hydroxylated α-Al2O3(0001), with 15.3 bridging OH per nm², reaction O-MoCl4* + H2O → O-MoCl3(OH)* + HCl (co-reactant's ligand exchange; following O-H* + MoCl5 → O-MoCl4* + HCl; the grafted Mo is bonded to one O of the surface), 1.37 nm² cell
functional: transition-state theory on rev-vdW-DF2//r²SCAN+rVV10
remark: r2SCAN+rVV10 missed its lab check on barriers; the products lie above the transition state
log10 of the rate of crossing the barrier in s⁻¹ (from the gas at 1 Torr, per free site, 100 °C): -0.2
log10 of the rate of crossing the barrier in s⁻¹ (from the gas at 1 Torr, per free site, 200 °C): 0.2
log10 of the rate of crossing the barrier in s⁻¹ (from the gas at 1 Torr, per free site, 300 °C): 0.5
log10 of the rate of crossing the barrier in s⁻¹ (from the gas at 1 Torr, per free site, 400 °C): 0.8
log10 of the rate constant of crossing the barrier in s⁻¹ (from the adsorbed state, 100 °C): 1.7
log10 of the rate constant of crossing the barrier in s⁻¹ (from the adsorbed state, 200 °C): 3.9

(CH3)3CN-covered Si-terminated (10-11) surface of hexagonal MoSi2, periodic surface cell of 1.78 square nanometres
functional: rev-vdW-DF2
work function (3.9 per nm²): 3.38 eV
mean Bader charge per adsorbate (3.9 per nm²): -1.45 e

RhCl(CO)2···SiH2Cl2 precursor complex on the gas-phase oxidative-addition pathway to RhH(SiHCl2)Cl(CO)2, singlet state
functional: PW6B95-D3(BJ)//ωB97X-D3(BJ)
remark: not checked against measurements
enthalpy at 298 K relative to the separated reactants: -73.3 kJ/mol

a-SiOC (9 at.% C, H-free, Si42C10O64 supercell), one Cl2 molecule, energetically preferred site in one glass model, centered 3.19 Å from the nearest atom of the unperturbed network, closest approach Cl–O at 3.22 Å
functional: rev-vdW-DF2 on r²SCAN+rVV10 geometries
remark: not checked against measurements; the glass is a bond-switching model; for the intact gas, which may also react with the glass
solution energy (from the free gas, negative if bound): -0.56 eV

[Sc(C5H7O2)(H2O)5]²⁺ dissolved in water, capped trigonal prismatic, singlet, ligand bound by 2 carbonyl O; ligand, in any protonation state: acetylacetonate
functional: B3LYP-D4/C-PCM with 12 explicit outer waters
mean bond length from Sc to the ligand's carbonyl O: 2.134 Å
mean bond length from Sc to water: 2.218 Å
number of hydrogen bonds donated to the outer waters: 9
number of hydrogen bonds accepted from the outer waters: 3

O2_ads → 2 O_ads on Ru(10-15) (C2H5 precoverage = 5.9 nm⁻²), periodic surface cell of 1.35 square nanometres
functional: optB88-vdW//rev-vdW-DF2
remark: the same calculation in rev-vdW-DF2 missed its lab check on clean surfaces' barriers; the layer has a lower arrangement that the search missed; the layer rearranges into a higher form than its reference, and a lower one may exist; the search may have missed a lower arrangement of the layer; any barrier to entering the layer is left out
energy of the transition state relative to the gas-phase reactant: -2.02 eV

W (Im-3m), free-standing 0.73 nm thick (111) film, 8 atomic layers, 300 K, current along [1-21]
functional: PBEsol on rescaled r²SCAN geometries
remark: not checked against measurements; functionals differ widely on its moments
ballistic conductance per width: 7.10 G₀/nm
ballistic conductance per cross-sectional area: 0.755 ×10¹⁵ S/m²
ratio to the bulk's ballistic conductance per area: 0.800
ratio to the bulk's conductivity (at the same constant relaxation time): 0.236

(Mg, Zr)-codoped wurtzite AlN (12.5% and 12.5% of cation sites, respectively) with the dopants ordered into continuous columns parallel to c, Al36Mg6Zr6N48 periodic cell, no epitaxial constraint, relaxed lattice
functional: r²SCAN
static permittivity perpendicular to c (at fixed strain): 8.87
static permittivity along c (at fixed strain): 12.26

unsupported 8-cation-layer (011) slab cleaved from ferroelectric o-HfO2 (Pca21), P ∥ c, 3 × (O → NH) per face, 37 Å² cell
functional: HSE06 on r²SCAN+rVV10 geometries
remark: not checked against measurements
energy of the crystal that it was cut from relative to the bulk monoclinic (P21/c) phase: 72.4 meV per cation

Si(111):F (1 F per top Si), etch step (*Si)3SiF + H2O(g) → (*Si)2SiF(OH) + *SiH (H2O breaking the Si-Si back bond), lateral cell size: 1.15 nm²
functional: HSE06-D3(BJ)//r²SCAN+rVV10 with a ωB97M-V cluster correction
remark: not checked against measurements
adsorption energy before reaction (negative if bound): -0.23 eV
reaction energy (from the separated reactants to the product): -0.35 eV

HfZrO4 (Cmmm), interstitial Mg
functional: r²SCAN
distance from the Mg atom to its nearest neighbour, O (charge +1): 1.91 Å

gaseous SiH2=NH, name: silanimine
functional: B2GP-PLYP-D3(BJ)//ωB97X-D3(BJ)
vertical ionization energy: 9.90 eV
adiabatic ionization energy: 9.14 eV
adiabatic electron affinity: 0.35 eV

the aqueous cleavage of the B-N bond of B(OH)2-NHSiH3 (a cluster model of SiBN) by HF with H3O⁺, 3 further explicit waters, etchant at 1 mol/L, its parts already together, associative path
functional: r²SCAN-D4/SMD//B3LYP-D4
remark: this method missed its lab check
Gibbs energy of the reactant complex relative to the separated reactants (25 °C): 29.8 kJ/mol
Gibbs energy of the first transition state relative to the separated reactants (B-F forms and H transfer, 25 °C): 36.9 kJ/mol
Gibbs energy of the intermediate relative to the separated reactants (adduct, 25 °C): -15.4 kJ/mol
Gibbs energy of the second transition state relative to the separated reactants (B-N breaks, 25 °C): 11.5 kJ/mol
Gibbs energy of the product complex relative to the separated reactants (25 °C): -29.9 kJ/mol

amorphous InGaZnO4 of low density (5.53 g/cm³), O atom (neighbours Ga at 1.83 Å (which has 4 O), Zn at 2.02 Å (4 O), In at 2.11 Å (5 O); 2.98 Å from the defect) at interstitial H (charge -1; as H on metal; nearest metals Ga at 1.5 Å, Ga at 2.5 Å, Zn at 2.8 Å, Ga at 3.3 Å and Ga at 3.4 Å)
functional: HSE06 ΔSCF on r²SCAN geometries
remark: not checked against measurements; a learned potential made the glass; usually not the lowest form at this charge; includes a lasting rearrangement of the glass; without the cell's charged background, about 0.2 eV higher per unit of positive charge
core-level O 1s binding-energy shift (relative to its element's mean in the defect-free film): -0.04 eV

the reaction CH3C(CH)O* → CH3CCH* + O* on N/Ti-terminated TiN(100)
functional: optB88-vdW//rev-vdW-DF2
remark: not checked against measurements
reaction energy (each species adsorbed separately): 1.04 eV

amorphous mixed oxide of indium, gallium and zinc in the atomic proportions 2:1:2, O atom (bonded to 2 In and 2 Zn; to 2 In and 1 Zn without the defect; 3.02 Å from the defect) at interstitial H (charge +1; as a hydroxyl; nearest metals Zn at 2.5 Å, Zn at 2.5 Å, Zn at 2.5 Å, In at 2.6 Å and In at 2.7 Å)
functional: LAK on r²SCAN geometries
remark: such values missed their lab check; a learned potential made the glass; the structure isn't a minimum in HSE06
quadrupole coupling C_Q of ¹⁷O: -2.58 MHz

amorphous mixed oxide of indium, gallium and zinc in the atomic proportions 10:1:1, In atom (with a share of the trapped electrons; neighbours O at 2.07, 2.17 and 2.32 Å; nearest metal Zn at 2.65 Å; 2.45 Å from the defect) at interstitial H (charge -1; as a hydroxyl; nearest metals In at 2.4 Å, In at 2.5 Å, In at 2.6 Å, In at 2.9 Å and In at 3.1 Å)
functional: LAK ΔSCF on r²SCAN geometries
remark: not checked against measurements; a learned potential made the glass; it may ionize in a larger cell; metals trap two of the electrons, and in HSE06 such forms are almost never as stable as charge +1; without the cell's charged background, about 0.2 eV higher per unit of positive charge
core-level In 3d binding-energy shift (relative to its element's mean in the defect-free film): -0.50 eV

otherwise H-terminated Si(110), reaction SiCl3* + H* → SiCl2* + HCl(g) (elimination from an adsorbed fragment; the group's Cl leaves with the other site's H, and its Si atom bonds to that site) at two bonded surface atoms (Ge-SiCl3 and Ge-H), computational cell spanning 1.25 nm^2
functional: HSE06-D3(BJ)//r²SCAN+rVV10 with a CCSD(T) cluster correction
remark: not checked against measurements
reaction energy (to the separated products): 2.41 eV
reaction energy (to the adsorbed products, before desorption): 2.25 eV
desorption energy of the gaseous product: 0.16 eV

hydroxylated anatase TiO2(001) surface (4.7 terminal OH/nm²), O atom (in C6H15O3Ti; bonded to C and Ti, and to Ti of the surface) of the adsorbed product of the step O-Ti(OiPr)3* + H2O → O-Ti(OH)(OiPr)2* + iPrOH (earlier: Ti(OiPr)4 binds at O-H and loses OiPr as iPrOH), adsorbed at an areal density of 0.78/nm²
functional: PBEsol ΔSCF on r²SCAN+rVV10 geometries
remark: its lab check passed, but had no case like this; the real surface's full reconstruction is left out; the product may have lower forms
core-level O 1s binding energy (from the vacuum level of the adsorbate-free surface, calibrated to one measured line): 536.80 eV
core-level O 1s binding-energy shift (relative to the substrate's own line): 1.11 eV

gaseous SiOBr, name: bromooxosilicon
functional: ωB97M-V//ωB97X-D3(BJ)
change in the cation's energy on relaxing from the neutral's geometry: -0.93 eV
change in the anion's energy on relaxing from the neutral's geometry: -0.57 eV

one N atom replacing one O atom in amorphous In-Zn oxide (In:Zn atomic ratio 2:1), on a threefold O site with In neighbors at 2.09, 2.09 and 2.12 Å in the pristine host, Fermi energy at the conduction band edge, with respect to ½N2 and ½O2
functional: HSE06 (relaxed in HSE06)
remark: a learned potential made the glass; not checked against measurements, and a related check on crystals missed; one site in one model; includes a lasting rearrangement of the glass
formation energy (charge -1): 4.40 eV

SiH2 adsorbed on the Si-terminated HfSi(210) surface (b < c < a)
functional: RPBE//rev-vdW-DF2
remark: the same calculation in rev-vdW-DF2 missed its lab check
formation energy (against SiH4(g) and H2(g)): -0.29 eV

the gas-phase dissociation SeBr(NH2) → Se(NH2) + Br
functional: CCSD(T)//ωB97X-D3(BJ)
remark: not checked against measurements
bond dissociation energy at 0 K: 2.07 eV

ZrP2 (Pnma)
functional: optB88-vdW//rev-vdW-DF2
remark: not checked against measurements
harmonic enthalpy of formation at 298 K (from solid Zr and black phosphorus): -1.021 eV/atom

4H-SiC (P63mc), (Si_C + H_i) complex, 4H polytype, charge +1, Cs symmetry, local vibrational mode: the 2nd highest of 3
functional: r²SCAN
share of the mode's kinetic energy (on the defect's H): 0.82
share of the mode's kinetic energy (on a Si 1.77 Å from the defect's H): 0.04
share of the mode's kinetic energy (on a Si 1.48 Å from the defect's H): 0.04
share of the mode's kinetic energy (on a Si 1.81 Å from the defect's H): 0.03
angle of the motion from the c axis (for the defect's H): 89 degrees

gas-phase FeI2(CO)4 fragmenting into FeI(CO)4 and atomic iodine
functional: PBE0-D3(BJ)//ωB97X-D3(BJ)
remark: not checked against measurements
bond dissociation energy at 0 K: 1.58 eV

gas-phase dissociation Mo(NtBu)2(NH2)⁺ → Mo(NtBu)2 + NH2⁺
functional: ωB97M-V//ωB97X-D3(BJ)
remark: not checked against measurements; a ground state's spin is unsure
dissociation energy at 0 K: 8.47 eV

gas-phase reaction CH3N(CH3)CCH → CH3NCCH + CH3
functional: optB88-vdW//PBE0-D3(BJ)
reaction enthalpy at 298 K: 253.5 kJ/mol

amorphous SiO2 with a surface OH density of 4.1 nm⁻², band of the O-H stretch of hydrogen-bonded OH bonded to Si (one mode per cell) at the reacting site after the step O-H* + O-SiH3* → (O)2SiH2* + H2 (earlier: SiH3(NiPr2) binds at O-H and loses NiPr2 as HNiPr2), slab model with a cell area of 1.5 nm²
functional: PBEsol
remark: not checked against measurements; one small patch, and a learned potential made the glass; the product may have lower forms
infrared intensity (per cell, field normal to the surface): 0.2 km/mol

amorphous In-Zn oxide (In:Zn = 1:3), Zn atom (bonded to 4 O at 1.95 to 2.04 Å) (the lower in coupling of 2 such), defect-free, quenched sample 1
functional: r²SCAN with semicore states
remark: such values missed their lab check; a learned potential made the glass
quadrupole coupling C_Q of ⁶⁷Zn: -17.7 MHz

gaseous Si(NCO), name: (isocyanato)silicon
functional: binary-encounter-Bethe (BEB) theory on Hartree-Fock orbitals with an ωB97M-V threshold
remark: not checked against measurements
peak total electron-impact ionization cross section: 7.64 Å²
electron energy at the peak of the ionization cross section: 72 eV

polar Pca2₁ ZrO2 containing Y on 6.25% of cation sites together with compensating O-site vacancies on 1.56% of O sites, no applied stress, one quasirandom Zr30Y2O63 supercell, single-domain homogeneous reversal, Pbcm-mediated, O crossing from one side of the cation planes to the other
functional: HSE06 on r²SCAN+rVV10 geometries
remark: not checked against measurements
switching barrier: 164.5 meV per formula unit